[r2SCAN+rVV10] amorphous Ge30As6Te64 (remark: a learned potential made the glass; this method failed its lab check; its conductivities tend to be low): 600 K thermal conductivity by the Allen-Feldman (AF) method = 0.135 W/(m·K)
[r2SCAN+rVV10] amorphous Si56Ge24Mg20 oxide (remark: a learned potential made the glass; this method failed its lab check; its conductivities tend to be low): 100 K thermal conductivity by the Allen-Feldman (AF) method = 0.442 W/(m·K), 150 K thermal conductivity by the Allen-Feldman (AF) method = 0.597 W/(m·K), 200 K thermal conductivity by the Allen-Feldman (AF) method = 0.698 W/(m·K), 250 K thermal conductivity by the Allen-Feldman (AF) method = 0.767 W/(m·K), 400 K thermal conductivity by the Allen-Feldman (AF) method = 0.886 W/(m·K), 500 K thermal conductivity by the Allen-Feldman (AF) method = 0.928 W/(m·K)
[r2SCAN+rVV10] a-As28Sb10Te38Se24 (remark: a learned potential made the glass; this method failed its lab check; its conductivities tend to be low): 600 K thermal conductivity by the Allen-Feldman (AF) method = 0.141 W/(m·K)
[r2SCAN+rVV10] a-Ge15Te40Se45 (remark: a learned potential made the glass; this method failed its lab check; its conductivities tend to be low): 100 K thermal conductivity by the Allen-Feldman (AF) method = 0.120 W/(m·K), 150 K thermal conductivity by the Allen-Feldman (AF) method = 0.125 W/(m·K), 200 K thermal conductivity by the Allen-Feldman (AF) method = 0.126 W/(m·K), 250 K thermal conductivity by the Allen-Feldman (AF) method = 0.127 W/(m·K), 400 K thermal conductivity by the Allen-Feldman (AF) method = 0.128 W/(m·K), 500 K thermal conductivity by the Allen-Feldman (AF) method = 0.129 W/(m·K)